First-principles data

Measurements on Lu2SiO5 (C2/c) find a bulk modulus of 135 GPa.
Q: What does r²SCAN give for Lu2SiO5 (P21/c)?
A: The compression modulus is 124 GPa.

Q: What does r²SCAN give for SrNiPdGa (R3m)?
A: The Sr 4d partial density of states at the Fermi level per eV per Sr atom is 0.33, the Ni 3d partial density of states at the Fermi level per eV per Ni atom is 0.57, the Pd 4d partial density of states at the Fermi level per eV per Pd atom is 0.22, the Ga 4s partial density of states at the Fermi level per eV per Ga atom is 0.042 and the Ga 4p partial density of states at the Fermi level per eV per Ga atom is 0.52.

Task: estimate the r²SCAN result for Ge$_5$SeS$_4$ (C2/m, No. 12).
Answer: stiffness coefficient c$_{46}$ -22.4 GPa

Task: estimate the r²SCAN result for Ru2WAl (P4/mmm) (remark: metallic, and in good metals electrons carry most of the heat).
Answer: Pugh ratio (K/G) 2.00, longitudinal wave speed c$_L$ 6.09 km s⁻¹, transverse sound velocity 3.33 km s⁻¹, average elastic wave velocity v$_m$ 3.72 km s⁻¹, Debye temp. 460 K and theoretical minimum κ$_L$ 1.2 W m-1 K-1

Task: estimate the r2SCAN+rVV10 result for C$_{24}$H$_{32}$N$_8$O$_6$S$_2$ (P$\bar{1}$, No. 2).
Answer: electron effective mass at 5° from the b axis 12 m₀ and effective electron mass at 18° to the a* axis 20 m₀

Task: estimate the r²SCAN result for Sr$_3$Ga$_4$Al$_7$ (C2/m, No. 12).
Answer: Sr 4d partial density of states at the Fermi level per eV per Sr atom 0.31, Ga 4s partial density of states at the Fermi level per eV per Ga atom 0.036, Ga 4p partial density of states at the Fermi level per eV per Ga atom 0.21 and Al 3p partial density of states at the Fermi level per eV per Al atom 0.19

Q: What does r²SCAN give for Pd$_9$Au$_2$Zn (P4/mmm, No. 123)?
A: The electron occupation of the 4d subshell per palladium atom is 9.4, the occupied Pd 4d band center relative to the Fermi level is -2.38 eV, the electron occupation of the 5d subshell per gold atom is 9.7, the occupied Au 5d band center relative to the Fermi level is -4.04 eV, the electron occupation of the 3d subshell per zinc atom is 10 and the occupied Zn 3d band center relative to the Fermi level is -6.92 eV.

Task: estimate the r²SCAN result for LaAg$_2$Al$_4$Si (P4/nmm, No. 129).
Answer: ⟨ε$_2$^inter⟩ (800–2500 nm) 32